{"compound": "BiSbSeTe₂", "space_group": "C2/m", "system": "two-dimensional (2D) nanosheet, number of layers: 1", "method": "HSE06@PBE", "electron affinity [eV]": 4.13}
{"compound": "Ge2SSe", "space_group": "P21/m", "system": "sheet, 2 layers", "method": "HSE06@PBE", "electron affinity [eV]": 3.23}
{"compound": "zirconium titanate", "space_group": "Pmc2₁", "system": "(110) face, film 10.8 angstroms in thickness", "method": "RPBE", "electron affinity [eV]": 4.16}
{"compound": "zinc oxide", "space_group": "F4̄3m", "system": "(110) face, film 9.8 angstroms in thickness", "experiment": "ZnO (P63mc): electron affinity = 4.3 eV (n-type)", "method": "PBE0@PBE", "electron affinity [eV]": 4.45}
{"compound": "tungsten sulfoselenide", "space_group": "C2/m", "system": "two-dimensional (2D) nanosheet, 4L", "method": "r²SCAN+D3(BJ)", "electron affinity [eV]": 3.89}
{"compound": "Ca₃SSe₂", "space_group": "P6̄m2", "system": "(112̄0) face, film 8.2 angstroms in thickness", "method": "HSE06@PBE", "electron affinity [eV]": 2.20}
{"compound": "MoWS₄", "system": "two-dimensional (2D) nanosheet", "method": "DFT-PBE", "electron affinity [eV]": 4.15}
{"compound": "InAl2As3", "space_group": "P3m1", "system": "(11-20) surface, 4.1 Å film", "method": "DFT-PBE", "electron affinity [eV]": 3.61}
{"compound": "MoW₂S₄Se₂", "space_group": "Cm", "system": "two-dimensional (2D) nanosheet, number of layers: 1", "method": "rev-vdW-DF2", "remark": "doubtful", "electron affinity [eV]": 4.04}
{"compound": "rhombohedral molybdenum disulfide", "system": "two-dimensional (2D) nanosheet, number of layers: 1", "experiment": "MoS2 (P63/mmc): electron affinity = 4 eV", "method": "PBE+D3(BJ)", "electron affinity [eV]": 4.10}
{"compound": "LiSbSe₂", "space_group": "P2₁/m", "system": "(010) face, film 14.4 angstroms in thickness", "method": "revPBE+D3(BJ)", "electron affinity [eV]": 4.43}
{"compound": "In₂SeS", "space_group": "Pmn2₁", "system": "(100) face, film 8.2 angstroms in thickness", "method": "PBE0@PBE", "electron affinity [eV]": 3.90}
{"compound": "AlInN₂", "space_group": "I4̄2d", "system": "(110) face, film 10.0 angstroms in thickness", "method": "HSE06@PBE", "electron affinity [eV]": 4.06}
{"compound": "Cu₂ClI", "space_group": "Pmc2₁", "system": "(010) face, film 21.0 angstroms in thickness", "method": "DFT-PBE", "electron affinity [eV]": 3.96}
{"compound": "Ag₄GeCS₆", "space_group": "Cm", "system": "(010) face, film 17.7 angstroms in thickness", "method": "hybrid DFT (HSE06)", "electron affinity [eV]": 4.52}
{"compound": "MgZnSe2", "space_group": "P3m1", "system": "(11-20) surface, 8.3 Å film", "method": "PBE0@PBE", "electron affinity [eV]": 3.12}